DFT results

## clean rutile TiO2(110) surface, reaction Ti(HCOO)4* + 4 H* (on O) → Ti vacancy holding 4 H + Ti(HCOO)4(g) at a top Ti atom (originally bonded to 5 O), 1.15 nm² surface cell
r2SCAN+rVV10 results
remark: not checked against measurements; a state may be metastable; sensitive to the slab's thickness
ΔE_des of the etch product: 3.47 eV

## MgF2(110), reaction Mg(DME)* + 2 F* → Mg vacancy + MgF2(DME)(g) (DME = 1,2-dimethoxyethane) at a top Mg atom (originally bonded to 5 F), 1.58 nm² cell
HSE06-D3(BJ)//r2SCAN+rVV10 results
remark: not checked against measurements
ΔE_des of the etch product: 6.24 eV

## CoCl2(10-14), reaction Co(OCH3)2* → Co vacancy + Co(OCH3)2(g) at a top Co atom (originally bonded to 5 Cl), 1.49 nm² cell
ωB97M-V//r2SCAN+rVV10 results
remark: not checked against measurements
ΔE_des of the etch product: 3.96 eV

## glassy HfF4, reaction HfI3* + F* → Hf vacancy + HfFI3(g) at a top Hf atom (originally bonded to 6 F), 1.39 nm² surface cell
HSE06-D3(BJ)//r2SCAN+rVV10 results
remark: not checked against measurements; a state may be metastable; one site of one small amorphous model
ΔE_des of the etch product: 2.56 eV

## α-AlF3(01-12), 5c site, reaction AlH* + 2 F* → Al vacancy + AlHF2(g) at a top Al atom (originally bonded to 5 F), 1.92 nm² surface cell
rev-vdW-DF2//r2SCAN+rVV10 results
remark: not checked against measurements; a state may be metastable
ΔE_des of the etch product: 4.13 eV

## fivefold site on the (01-12) surface of GaF3, reaction Ga(CH3)2* + F* → Ga vacancy + GaF(CH3)2(g) at a top Ga atom (originally bonded to 5 F), 2.01 nm² surface cell
RPBE//r2SCAN+rVV10 results
remark: not checked against measurements; a state may be metastable
ΔE_des of the etch product: 0.80 eV

## chlorinated m-HfO2(-111) with 9.2 Cl/nm², reaction HfBr2* + 2 Cl* → Hf vacancy + HfCl2Br2(g) at a top Hf atom (originally bonded to 4 O and 3 Cl), 1.31 nm² surface cell
ωB97M-V//r2SCAN+rVV10 results
remark: not checked against measurements; includes the strain of a crowded layer; may include a rearrangement of the surface
ΔE_des of the etch product: 1.76 eV

## fluorine-passivated wurtzite ZnO(10-10) with 11.9 fluorine atoms per nm², reaction Zn(CH3CN)2* + 2 F* → Zn vacancy + ZnF2(CH3CN)2(g) at a top Zn atom (originally bonded to 4 F and 1 O), 1.34 nm² surface cell
r2SCAN+rVV10 results
remark: not checked against measurements; the surface is metastable, as it has a lower form
ΔE_des of the etch product: 3.55 eV

## CuCl2(001) slab, reaction Cu(hfac)2* → Cu vacancy + Cu(hfac)2(g) at a top Cu atom (originally bonded to 4 Cl), 1.67 nm² surface cell
RPBE//r2SCAN+rVV10 results
remark: not checked against measurements; a lower magnetic state may exist; its electronic state is in doubt
ΔE_des of the etch product: -1.06 eV

## fluorinated (110) face of rutile-phase SnO2 carrying 9.3 fluorine atoms per square nanometer, reaction SnCl* + 3 F* → Sn vacancy + SnF3Cl(g) at a top Sn atom (originally bonded to 5 O and 1 F), 1.29 nm² surface cell
HSE06-D3(BJ)//r2SCAN+rVV10 results
remark: not checked against measurements; sensitive to the slab's thickness
ΔE_des of the etch product: 5.62 eV

## δ-ZnCl2 (100) slab, reaction Zn(OCH3)* + Cl* → Zn vacancy + ZnCl(OCH3)(g) at a top Zn atom (originally bonded to 4 Cl), 1.82 nm² surface cell
ωB97M-V//r2SCAN+rVV10 results
remark: not checked against measurements
ΔE_des of the etch product: 3.02 eV

## LaF3(0001), reaction La(Me2amd)3* → La vacancy + La(Me2amd)3(g) (Me2amd = N,N'-dimethylacetamidinate) at a top La atom (originally bonded to 9 F), 1.33 nm² cell
ωB97M-V//r2SCAN+rVV10 results
remark: not checked against measurements; a state may be metastable; crowded by its periodic images
ΔE_des of the etch product: 4.44 eV

## (100) surface of HfF4 with one extra HfF4 unit, reaction Hf(CH3)3* + F* → HfF(CH3)3(g) at the added Hf atom (originally bonded to 6 F), 1.52 nm² surface cell
HSE06-D3(BJ)//r2SCAN+rVV10 results
remark: not checked against measurements
ΔE_des of the etch product: 1.66 eV

## MnCl2(10-14) slab, reaction Mn(acac)* + Cl* → Mn vacancy + MnCl(acac)(g) at a top Mn atom (originally bonded to 5 Cl), 1.58 nm² surface cell
HSE06-D3(BJ)//r2SCAN+rVV10 results
remark: not checked against measurements
ΔE_des of the etch product: 2.63 eV

## SnF4(001) slab, reaction SnCl3* + F* → Sn vacancy + SnFCl3(g) at a top Sn atom (originally bonded to 6 F), 1.65 nm² surface cell
HSE06-D3(BJ)//r2SCAN+rVV10 results
remark: not checked against measurements; a state may be metastable
ΔE_des of the etch product: 2.50 eV

## fluorinated (111)-oriented slab of bixbyite In2O3 with 3.4 × 10¹⁴ fluorine atoms per cm², reaction In(PMe3)* + 3 F* → In vacancy + InF3(PMe3)(g) at a top In atom (originally bonded to 3 O and 3 F), 1.78 nm² surface cell
r2SCAN+rVV10 results
remark: not checked against measurements; a state may be metastable
ΔE_des of the etch product: 6.25 eV

## amorphous Al2O3 with 7.2 F per nm², reaction Al(HCOO)* + 2 F* → Al vacancy + AlF2(HCOO)(g) at a top Al atom (originally bonded to 2 O and 2 F), 1.11 nm² cell
ωB97M-V//r2SCAN+rVV10 results
remark: not checked against measurements; one patch of a glass that a learned potential made; the surface is metastable, as it has a lower form
ΔE_des of the etch product: 3.11 eV

## LaCl3(10-10) slab, reaction La(PMe3)2* + 3 Cl* → La vacancy + LaCl3(PMe3)2(g) at a top La atom (originally bonded to 8 Cl), 1.96 nm² surface cell
r2SCAN+rVV10 results
remark: not checked against measurements; a state may be metastable
ΔE_des of the etch product: 3.82 eV

## fivefold site on the (100) surface of ScF3, reaction Sc(NMe2)2* + F* → Sc vacancy + ScF(NMe2)2(g) at a top Sc atom (originally bonded to 5 F), 1.62 nm² surface cell
rev-vdW-DF2//r2SCAN+rVV10 results
remark: not checked against measurements; a state may be metastable; the vacancy's form may be peculiar to r2SCAN+rVV10
ΔE_des of the etch product: 4.79 eV

## ZnF2(110) slab, reaction Zn(NMe2)* + F* → Zn vacancy + ZnF(NMe2)(g) at a top Zn atom (originally bonded to 5 F), 1.65 nm² surface cell
HSE06-D3(BJ)//r2SCAN+rVV10 results
remark: not checked against measurements
ΔE_des of the etch product: 3.01 eV

## β-phase ZrF4(-111), reaction Zr(TMEDA)* + 4 F* → Zr vacancy + ZrF4(TMEDA)(g) (TMEDA = tetramethylethylenediamine) at a top Zr atom (originally bonded to 6 F), 1.80 nm² surface cell
ωB97M-V//r2SCAN+rVV10 results
remark: not checked against measurements
ΔE_des of the etch product: 2.49 eV

## fluorinated monoclinic ZrO2(-111), with 18.0 F per nm², reaction Zr(CO)* + 4 F* → Zr vacancy + ZrF4(CO)(g) at a top Zr atom (originally bonded to already come out onto the surface, 6.4 Å from its site, and has 6 F), in a rebuilt form of the surface, 1.33 nm² cell
HSE06-D3(BJ)//r2SCAN+rVV10 results
remark: not checked against measurements; a state may be metastable; the surface has many rebuilt forms, and lower ones may exist; the surface is metastable, as it has a lower form
ΔE_des of the etch product: 2.67 eV

## NiCl2(10-14) slab, reaction Ni(CF3COO)2* → Ni vacancy + Ni(CF3COO)2(g) at a top Ni atom (originally bonded to 5 Cl), 1.44 nm² surface cell
ωB97M-V//r2SCAN+rVV10 results
remark: not checked against measurements; another spin state is close in energy
ΔE_des of the etch product: 3.37 eV

## SrF2(111) slab, reaction Sr(Me2amd)2* → Sr vacancy + Sr(Me2amd)2(g) (Me2amd = N,N'-dimethylacetamidinate) at a top Sr atom (originally bonded to 7 F), 1.29 nm² surface cell
HSE06-D3(BJ)//r2SCAN+rVV10 results
remark: not checked against measurements
ΔE_des of the etch product: 5.06 eV